First-principles data

Crystal & Space group & Case & Functional & Remark & ⟨v$_{F}$⟩ [×10⁵ m/s] \\
\hline
YPd2In & Fm-3m & r2SCAN structure & LAK & the lattice has imaginary phonons at 295 K in one or more functionals & 7.27 \\
anti-CdI2-type dititanium oxide & - & r2SCAN structure & r²SCAN & - & 4.76 \\
OsW$_{2}$B$_{2}$ & Pnnm & r2SCAN structure, axes c < a < b & GGA-PBEsol & - & 3.72 \\
Ga$_{2}$Ir & Cmcm & r2SCAN structure, axes a < c < b & GGA-PBEsol & - & 8.22 \\
HfNiSi & Pnma & r2SCAN structure, axes b < a < c & LAK & - & 3.10 \\
SnNi$_{2}$Zr$_{2}$ & P4/mbm & r2SCAN structure & r²SCAN with spin–orbit coupling & - & 4.58 \\
Zn$_{2}$Ta & P6$_{3}$/mmc & r2SCAN structure & GGA-PBEsol & - & 3.68 \\
full-Heusler SnPd$_{2}$Sc & - & r2SCAN structure & HSE & - & 7.11 \\
Rh2Ga9 & P21/c & r2SCAN structure, axes b < a < c & GGA-PBEsol & - & 5.63 \\
Mo$_{6}$AgTe$_{6}$ & C2/m & r2SCAN structure, axes b < c < a & GGA-PBEsol & without dispersion, so weakly bound layers or chains may lie too far apart & 2.32 \\
Nb$_{3}$B$_{3}$C & Cmcm & r2SCAN structure, axes c < a < b & HSE & - & 6.63 \\
Lu2Ni2In & Cmmm & r2SCAN structure, axes c < a < b & HSE & - & 7.48 \\
low-temperature triclinic iridium ditelluride & - & r2SCAN structure, axes a < b < c & GGA-PBEsol & without dispersion, so weakly bound layers or chains may lie too far apart & 5.74 \\
Al$_{2}$RhLi & Fm-3m & r2SCAN structure & GGA-PBEsol & - & 8.76 \\
C15 Ni$_{2}$Hf & - & r2SCAN structure & GGA-PBEsol & - & 3.04 \\
YVB4 & Pbam & r2SCAN structure, axes c < a < b & LAK & - & 3.07 \\
hafnium diantimonide & P4/nmm & r2SCAN structure & r²SCAN with spin–orbit coupling & - & 6.59 \\
SnNaS$_{2}$ & R-3m & r2SCAN structure & HSE & the lattice has imaginary phonons at 295 K in one or more functionals & 4.41 \\
GaTa4Se8 & F-43m & r2SCAN structure & r²SCAN & - & 1.59 \\
Tl$_{2}$Li$_{5}$ & R-3m & r2SCAN structure & r²SCAN & - & 8.79 \\
Ni$_{12}$Lu$_{2}$As$_{7}$ & P-6 & r2SCAN structure & GGA-PBEsol & - & 1.99 \\
Sn$_{6}$Au$_{4}$K & Fddd & r2SCAN structure, axes a < b < c & r²SCAN with spin–orbit coupling & - & 6.13 \\
β-nickel hydride & - & r2SCAN structure & r²SCAN & - & 4.84 \\
ditantalum boride & I4/mcm & r2SCAN structure & r²SCAN & the lattice has imaginary phonons at 295 K in one or more functionals & 5.33 \\